rearranged amorphous SiO$_2$ with free OH, then modified by adding 2.8 HCl per nm², recoil ejection of HCl from the surface, 0 K, 1.45 nm² cell, one trajectory, 0.7143 eV kick of HCl as one unit along the outward surface normal, not covalently bound, Cl 1.35 Å beneath the topmost atom | r²SCAN molecular dynamics (remark: a learned potential made the glass) | greatest force pulling the HCl back: 0.20 eV/Å | rise of the HCl at the greatest force: 1.11 Å | angle of its flight from the normal (as the HCl comes clear): 42 degrees | kinetic energy of its lateral motion (as the HCl comes clear): 0.09 eV | kinetic energy of its rotation and vibration (as the HCl comes clear): 0.00 eV | kinetic energy of the slab (as the HCl comes clear): 0.04 eV